First-principles data

[rev-vdW-DF2] AlH2(CH2CHCH2)(ads) on Ni2Al3(10-11) with Al termination: zero-point energy change on adsorption = 0.03 eV, net Bader charge on the adsorbate = -1.72 e, work function change on adsorption (one adsorbate per 1.21 nm²) = 0.15 eV, highest harmonic wavenumber of the adsorbate = 2983 cm-1
[rev-vdW-DF2] cyclo[CH2CH2CH2CH2CH2] ring on Al-terminated D0₂₃-structured ZrAl3(110): zero-point energy change on adsorption = -0.01 eV, net Bader charge on the adsorbate = -0.09 e, work function change on adsorption (one adsorbate per 1.47 nm²) = -0.12 eV, highest harmonic wavenumber of the adsorbate = 2992 cm-1